Calculated properties

According to PBEsol on HSE06 geometries, the (v_Al + N_O) complex in sapphire (Al2O3) (charge -1, spin 1/2, about C1 symmetry, nucleus: Al with 6 O at 1.84 to 1.96 Å, 2.72 Å from the atom with the most spin) (remark: the isotropic part lacks core polarization) has an isotropic ²⁷Al HFCC of 39.0 MHz and a b(²⁷Al) = (A∥ − A_iso)/2 of 2.86 MHz.
According to DFT-HSE06, C_i in w-AlN (charge +3, spin 1/2, about C3v symmetry, nucleus: Al with 4 N at 1.87 to 1.92 Å, 3.94 Å from the atom with the most spin, mean of 3 alike) (remark: this charge is never the stable one; a lower, rearranged state exists; the isotropic part lacks core polarization) has an isotropic ²⁷Al HFCC of 3.52 MHz and a b(²⁷Al) = (A∥ − A_iso)/2 of 0.28 MHz.